{"formula": "surface reaction CH₃CH₂OH* → CH₃CH₂O* + H* on the (110) face of molybdenum with 1.1 preadsorbed C6H5CH3 per nm²", "case": "1.75 nm² cell", "xc": "optB88-vdW//rev-vdW-DF2", "remark": "the same calculation in rev-vdW-DF2 missed its lab check on clean surfaces' barriers", "Ea from the adsorbed reactant [eV]": 0.24, "transition-state energy relative to the separately adsorbed products [eV]": 1.88}
{"formula": "a-GaZnO (Ga:Zn = 5:1)", "case": "O atom (bonded to 2 Ga and 2 Zn; 3.67 Å from the defect) at interstitial H (charge -1; as a hydroxyl; nearest metals Ga at 2.4 Å, Ga at 2.6 Å, Zn at 2.6 Å, Ga at 2.7 Å and Zn at 2.9 Å)", "xc": "DFT-r2SCAN", "remark": "such values missed their lab check; a learned potential made the glass; metals trap two of the electrons; includes a lasting rearrangement of the glass", "¹⁷O C_Q [MHz]": -3.11, "η (EFG)": 0.16}
{"formula": "low-cristobalite SiO₂(101) (single-silanol coverage: 4.9 nm⁻²)", "case": "band of the bend of OH bonded to Si (mixed with the Si-O stretch of OH bonded to Si; motion of the slab's own bonds; the 2nd highest in wavenumber of 3 such; one mode per cell) at the reacting site after the step Hf-O-H* + ZnEt2 → Hf-O-ZnEt* + C2H6 (earlier: HfCl4 binds at O-H and loses Cl as HCl, then H2O replaces the grafted group's Cl with OH, releasing HCl (three times)), 1.6 nm² cell", "xc": "DFT-PBEsol", "remark": "not checked against measurements; another conformer than in r2SCAN+rVV10; the product may have lower forms", "IIR per cell (E ⊥ surface) [km/mol]": 34}
{"formula": "β-Si₃N₄", "case": "complex of magnesium substituting for silicon and interstitial hydrogen, in its lowest form at each charge", "xc": "DD-r²SCAN", "remark": "the pair may not be bound; not checked against measurements", "trace of the relaxation volume tensor for q = -3, EF at the VBM [Å³]": 14.2, "defect relaxation volume in charge state -3 at EF = E_CBM [Å³]": 7.5, "gradient of formation energy against tensile biaxial strain, (001) plane, charge -3, p-type limit (EF at VBM) [meV/%]": -382, "strain derivative of the defect formation energy for uniaxial stress along [100] (tensile strain positive), charge state -3, EF at the VBM, minimum over defect orientations [meV/%]": -162, "maximum strain derivative of the defect formation energy over orientations, uniaxial tension along [100], charge state -3, Fermi level at the VBM [meV/%]": -42}
{"formula": "bixbyite In₂O₃", "sg": "Ia-3", "case": "complex of nitrogen substituting for oxygen and an indium-site vacancy, charge 0, spin 1, on the In site with 6 O at a mean 2.19 Å, about C1 symmetry, nucleus: N with 1 O at 1.24 Å and 2 In at 2.50 to 2.54 Å, part of the defect and with the most spin", "xc": "DFT-HSE06", "p-orbital spin population in the atom's PAW sphere [electrons]": 0.779}
{"formula": "monoclinic HfO2", "sg": "P21/c", "case": "Sr on Hf's site next to Ta on Hf's site, charge 0, spin 1/2, about C1 symmetry, nucleus: O with 2 Hf at 2.03 to 2.09 Å, 1 O at 2.08 Å and 1 Sr at 2.37 Å, with the most spin", "xc": "r²SCAN on HSE06 geometries", "remark": "in a test radical the isotropic part was over 25% off the all-electron value", "isotropic part of the ¹⁷O hyperfine tensor [MHz]": -82.0, "uniaxial hyperfine constant b of the oxygen-17 nucleus (A∥ = a + 2b) [MHz]": -85.3}
{"formula": "a-GaZnO (Ga:Zn = 2:1)", "case": "Zn atom (bonded to 4 O; 3.27 Å from the defect) at interstitial H (charge -1; as a hydroxyl; nearest metals Zn at 2.3 Å, Ga at 2.4 Å, Zn at 2.9 Å, Ga at 2.9 Å and Ga at 3.1 Å)", "xc": "DFT-r2SCAN", "remark": "not checked against measurements; a learned potential made the glass; metals trap two of the electrons; includes a lasting rearrangement of the glass; without the cell's charged background, about 0.2 eV higher per unit of positive charge; with the core hole its sign may differ", "initial-state Zn 1s core-level shift (CLS) from the mean Zn binding energy in the defect-free film [eV]": -0.08, "initial-state contribution to the Zn 1s binding energy shift, referenced to the same atom with no defect present [eV]": -0.92}
{"formula": "cubic Ni-Al compound Ni₃Al", "sg": "Pm-3m", "case": "N bound to the Ni vacancy, N next to 5 Ni, including the vacancy's formation, N taken from NH3 with release of H2, removed Ni referred to the pure element", "xc": "RPBE on rescaled r²SCAN geometries", "remark": "not checked against measurements; run without spin, though r2SCAN would give the crystal moments", "E_sol (no ZPE) [eV]": 2.13, "dissolution energy with r2SCAN zero-point correction [eV]": 1.74}
{"formula": "Nb_1 on clean NiAl(110)", "xc": "transition-state theory on rev-vdW-DF2 with r²SCAN+rVV10's prefactor", "remark": "the same calculation in r2SCAN+rVV10 missed its lab check on barriers", "hop frequency per pathway in the second easiest direction at 25 °C [s⁻¹]": 0.0018, "hop frequency per pathway in the second easiest direction at 100 °C [s⁻¹]": 2.3, "hop frequency per pathway in the second easiest direction at 250 °C [s⁻¹]": 8100, "hop frequency per pathway in the second easiest direction at 400 °C [s⁻¹]": 760000}
{"formula": "adsorbate-free Cu(110) surface", "case": "ordered monolayer of the carboxylic acid C7H6O2 (R-COOH → RCOO* + ½ H2, R = phenyl)", "xc": "BEEF-vdW on rev-vdW-DF2 geometries", "remark": "this kind of calculation missed its lab check", "surface density that minimises the energy per adsorbed molecule (3.19, 3.72 and 4.46 compared) [molecules/nm²]": 3.72}
{"formula": "amorphous InGaZnO4 (cooled at 270 K/ps)", "case": "O atom (neighbours Ga at 1.92 Å (which has 4 O), Zn at 2.16 Å (4 O), In at 2.16 Å (6 O), In at 2.23 Å (5 O); 1.53 Å from the defect) at an O vacancy (charge +2; the missing O was bonded to 1 In and 2 Ga; nearest metals Ga at 2.0 Å, In at 2.1 Å, In at 2.8 Å, Ga at 3.0 Å and Ga at 3.1 Å)", "xc": "LAK ΔSCF on r²SCAN geometries", "remark": "not checked against measurements; a learned potential made the glass; without the cell's charged background, about 0.2 eV higher per unit of positive charge", "ΔBE(O 1s) relative to the O mean in the defect-free film [eV]": 1.15}
{"formula": "tetragonal ZrSiO₄", "sg": "I4₁/amd", "case": "complex of lanthanum substituting for zirconium and nitrogen substituting for oxygen, charge 0, spin 1, about Cs symmetry, nucleus: O with 1 Si at 1.63 Å and 2 Zr at 2.15 to 2.30 Å, 2.59 Å from the atom with the most spin, mean of 2 alike", "xc": "r²SCAN on HSE06 geometries", "remark": "the ground state is unsure; in a test radical the isotropic part was over 25% off the all-electron value", "isotropic part of the ¹⁷O hyperfine tensor [MHz]": -10.4, "uniaxial hyperfine constant b of the oxygen-17 nucleus (A∥ = a + 2b) [MHz]": -6.85}